First-principles data

We ran r2SCAN+rVV10 on the reaction Ta-O + H2S → Ta-SH + H-O of one molecule with one Ta-O bond in glassy Ta2O5 (at the barrier top, for one 2.01 Å bond chosen for a low TS, joining the attacked Ta (5 O neighbours) and the leaving O (3 Ta neighbours, at 100° and 141° to the bond)) (remark: a learned potential made the glass; the attacked bond doesn't fully break; the product is barely a minimum) and found that its Ta–O distance (attacked atom to leaving atom) is 2.25 Å, its distance of the molecule's sulfur atom from the attacked tantalum atom is 2.57 Å, its distance d(S–H) between the molecule's S and the H being transferred is 1.65 Å and its distance of the transferred hydrogen atom from the leaving oxygen atom is 1.13 Å.